Computed values

| compound | symmetry | case | experiment | theory | remark | result |
|---|---|---|---|---|---|---|
| HgS | P63mc | Sb substituting for Hg (site 2 of 3), 1 in 18 | - | PET-OMAD-S (machine-learned potential) | - | energy of substitution 0.71 eV |
| Na2CuO2(010) | Immm, no. 71 | thickness t = 9.1 Å | - | RPBE | doubtful | E_vac − EF 2.31 eV |
| WIrO4 | I41md | neutral Ir vacancy, 24-atom cell | - | DFT-PBE | - | mean density of states in a window of roughly ±0.4 eV centred on EF 0.265 states/eV per atom |
| ordered Mg0.2Cd0.2Hg0.6S(100) | Imm2, no. 44 | thickness t = 4.1 Å | - | DFT-PBEsol | - | specific surface energy 0.29 J m⁻² |
| platinum | - | film, in (111) orientation,, roughly 9 Å in thickness, outermost Pt sites occupied by Rh | - | DFT-PBE | - | magnetization M 0.51 μB/atom |
| K2MoCl6 | Fm-3m | (111) surface, 16.8 Å film | - | revPBE | - | mean density of states in a window of roughly ±0.2 eV centred on EF 0.606 states/eV per atom; spin polarization near EF 100 %; largest atomic spin magnetic moment 1.684 μ_B |
| MgCdZn2O4 | I4/mmm | - | - | DFT-PBEsol | doubtful: the cell and its end members may not have kept one structure | MgZnO2–CdZnO2 mixing energy (P4/mmm endmembers as reference) 17.11 meV per atom |
| NbWO4 | F222, no. 22 | - | - | DFT (LDA) | - | density 8.641 g cm⁻³; mean nearest-neighbour distance 1.978 angstrom; average distance from Nb to its 6 nearest neighbors 2.027 angstrom; average distance from W to its 6 nearest neighbors 2.016 angstrom |
| Ga2Te2ClI | P2/m | sheet, 4 layers | - | PBE+D3(BJ) | - | conduction-band effective mass 0.31 m_e |
| MoCo2B4(001) | Immm, no. 71 | thickness t = 18.6 Å | - | PET-OMat-S (machine-learned potential) | - | specific surface energy 2.28 J m⁻² |
| diniobium pentoxide | P21/m, no. 11 | ultrathin sheet, 2L | Nb2O5 (phase not stated): ionisation energy = 7.79 eV | PBE+D3(BJ) | - | ionization energy 9.26 eV |
| LaY | P63/mmc, no. 194 | - | - | DFT (r2SCAN) | - | mean density of states in a window of roughly ±0.2 eV centred on EF 1.377 states/eV per atom; mean Fermi speed 2.823 10⁵ m/s |
| ordered Al0.75Ga0.25P | P-43m, no. 215 | neutral missing aluminum atom, 32-atom cell, chemical potentials of the pure elements | - | MACE-MPA-0 (machine-learned potential) | - | ΔEf 3.34 eV |
| NaCl-type magnesium telluride(001) | - | thickness t = 17.9 Å | bulk MgTe (phase not stated): band gap = 3.49 eV | HSEsol | - | calculated energy gap 1.19 eV |
| rock-salt tantalum(IV) carbide | Fm-3m, no. 225 | neutral missing tantalum atom, 32 atoms/cell | - | DFT-PBE | - | mean density of states in a window of roughly ±0.4 eV centred on EF 0.319 states/eV per atom |
| Si2CO2 | I-4m2, no. 119 | - | - | MACE-MPA-0+D3(BJ) (machine-learned potential) | doubtful: it relaxed to a cell whose proportions differ from the given one's by over 8% | V/N 11.8 A^3/atom |